First-principles data

[r2SCAN (on a learned potential's structures, which DFT didn't relax again where its forces were small, with any size correction from that potential's own relaxations)] LiGaGe [P63mc], ion: Li, by: vacancy, directions: 1: V_Li hopping barrier E_mig for the easiest percolating pathway = 0.49 eV